Calculated properties

B3LYP-D4/C-PCM run on initial transition state for cleaving the Si-Si bond of Si(SiH3)(OH)2-SiH3 (cluster model of Si) with aqueous HF, 1 further explicit water, etchant at 1 mol/L, associative path; at this point: Si-F forms and 2 H transfers finished: silicon–silicon separation along the bond to the leaving group = 2.345 Å, abs(ν_imag) = 209 cm⁻¹, Si···F distance for the bond being formed = 1.967 Å, angle between the forming bond and the leaving-group bond = 82 degrees
B3LYP-D4/C-PCM run on first transition state in the aqueous oxidation of the Si-Si bond of Si(OH)-Si at a corner of a ten-atom cage cut from silicon and capped with H, as on a (111) face (a cluster model of silicon) by H2SO5, 3 further explicit waters, etchant at 1 mol/L, its parts already together, multistep oxidation; at this point: Si-O forms and 2 H transfers finished: silicon–silicon separation along the bond to the leaving group = 2.361 Å, abs(ν_imag) = 159 cm⁻¹, Si···O distance for the bond being formed = 2.107 Å, angle between the forming bond and the leaving-group bond = 82 degrees
B3LYP-D4/C-PCM run on the intermediate in the aqueous cleavage of the Si-Si bond of SiH2F-SiH3 (a cluster model of silicon) by OH⁻ with N(CH3)4⁺, 3 further explicit waters, etchant at 1 mol/L, its parts already together, associative path; at this point: adduct finished: silicon–silicon separation along the bond to the leaving group = 2.361 Å, new Si–O bond length = 1.840 Å, new bond–leaving group bond angle = 96 degrees
B3LYP-D4/C-PCM run on first intermediate in the aqueous cleavage of the Si-Si bond of Si(OH)-Si at a corner of a ten-atom cage cut from silicon and capped with H, as on a (111) face (a cluster model of silicon) by HF2⁻ with NH4⁺, 3 further explicit waters, etchant at 1 mol/L, its parts already together, associative path; at this point: adduct finished: silicon–silicon separation along the bond to the leaving group = 2.480 Å, new Si–F bond length = 1.852 Å, new bond–leaving group bond angle = 173 degrees
B3LYP-D4/C-PCM run on the second transition state in the aqueous cleavage of the Si-Si bond of SiH(OSiH3)2-SiH3 (a cluster model of silicon's native oxide) by NH2O⁻, 3 further explicit waters, etchant at 1 mol/L, associative path; at this point: Si-Si breaks finished: silicon–silicon separation along the bond to the leaving group = 3.043 Å, abs(ν_imag) = 67 cm⁻¹
B3LYP-D4/C-PCM run on intermediate in the aqueous cleavage of the Si-Si bond of SiH2F-SiH3 (a cluster model of silicon) by acid hydrolysis with H3O⁺, 3 further explicit waters, etchant at 1 mol/L, associative path; at this point: adduct finished: silicon–silicon separation along the bond to the leaving group = 2.348 Å, new Si–O bond length = 2.425 Å, new bond–leaving group bond angle = 82 degrees
B3LYP-D4/C-PCM run on third transition state in the aqueous cleavage of the Si-Si bond of Si(OH)3-SiH(SiH3)2 (a cluster model of silicon) by water, 3 further explicit waters, in pure water, associative path; at this point: H transfer finished: silicon–silicon separation along the bond to the leaving group = 4.606 Å, abs(ν_imag) = 753 cm⁻¹
B3LYP-D4/C-PCM run on second intermediate of Si-Si bond cleavage by HF2⁻ in water, computed on the SiF3-SiH(SiH3)2 cluster model of silicon, 3 further explicit waters, etchant at 1 mol/L, associative path; at this point: adduct finished: silicon–silicon separation along the bond to the leaving group = 2.404 Å
B3LYP-D4/C-PCM run on intermediate in the aqueous cleavage of the Si-Si bond of SiH3-SiH3 (a cluster model of silicon) by HF, 2 further explicit waters, etchant at 1 mol/L, associative path; at this point: adduct finished: silicon–silicon separation along the bond to the leaving group = 2.488 Å, new Si–F bond length = 1.780 Å, new bond–leaving group bond angle = 179 degrees
B3LYP-D4/C-PCM run on second intermediate in the aqueous cleavage of the Si-Si bond of Si(OH)3-Si(SiH3)2GeH3 (a cluster model of SiGe) by HF, 3 further explicit waters, etchant at 1 mol/L, associative path; at this point: with the bond broken and a new group on the center finished: silicon–silicon separation along the bond to the leaving group = 4.299 Å, new Si–F bond length = 1.606 Å, new bond–leaving group bond angle = 125 degrees
B3LYP-D4/C-PCM run on third transition state in the aqueous cleavage of the Si-Si bond of SiH2(NH2)-SiH3 (a cluster model of silicon-rich nitride) by water, 3 further explicit waters, in pure water, associative path; at this point: H transfer finished: silicon–silicon separation along the bond to the leaving group = 4.085 Å, abs(ν_imag) = 921 cm⁻¹
ωB97X-D3(BJ) run on the reactant complex of the gas-phase oxidative addition MoHCp(CO)2 + Si2H6 → MoH(SiH3)2Cp(CO)2, singlet finished: length of the Si-Si bond cleaved in the reaction = 2.34 Å, Mayer bond order of the Si-Si bond cleaved in the reaction = 0.92, Mo–Si distance for the shorter bond formed in the reaction = 2.53 Å, Mo-Si Mayer index, shorter of the reaction's new bonds = 0.67, internuclear distance R(Mo–Si) for the longer bond formed on going from reactants to products = 3.99 Å, molybdenum–silicon Mayer bond order for the longer bond formed during the reaction = 0.03
B3LYP-D4/C-PCM run on intermediate in the aqueous cleavage of the Si-Si bond of SiF-Si at a corner of a ten-atom cage cut from silicon and capped with H, as on a (111) face (a cluster model of silicon) by HF with H3O⁺, 3 further explicit waters, etchant at 1 mol/L, its parts already together, associative path; at this point: adduct finished: silicon–silicon separation along the bond to the leaving group = 2.446 Å
B3LYP-D4/C-PCM run on second transition state in the aqueous oxidation of the Si-Si bond of Si(OH)3-SiH2OH (a cluster model of silicon) by peracetic acid, 3 further explicit waters, etchant at 1 mol/L, multistep oxidation; at this point: Si-O forms, Si-Si breaks and O-O breaks finished: silicon–silicon separation along the bond to the leaving group = 2.409 Å, abs(ν_imag) = 412 cm⁻¹, Si···O distance for the bond being formed = 2.274 Å, angle between the forming bond and the leaving-group bond = 46 degrees
B3LYP-D4/C-PCM run on first intermediate in the aqueous oxidation of the Si-Si bond of Si(OH)2-Si on an edge of a ten-atom cage cut from silicon and capped with H, as on a (100) face (a cluster model of silicon) by H2O2 with HCl, 3 further explicit waters, etchant at 1 mol/L, its parts already together, multistep oxidation; at this point: adduct finished: silicon–silicon separation along the bond to the leaving group = 2.362 Å
ωB97X-D3(BJ) run on transition state of the gas-phase oxidative addition Rh(Me-amd)(CO)2 + Si2H6 → Rh(Me-amd)(SiH3)2(CO)2, singlet path; Me-amd: N,N'-dimethylacetamidinate finished: r_Si–Si (bond being broken) = 2.42 Å, Si-Si Mayer bond order (breaking bond) = 0.77, TS Rh-Si distance (shorter forming bond) = 2.60 Å, Mayer bond order of the shorter forming Rh-Si bond = 0.38, rhodium–silicon distance in the longer forming bond = 2.77 Å, Mayer bond order, Rh-Si, longer of the forming bonds = 0.28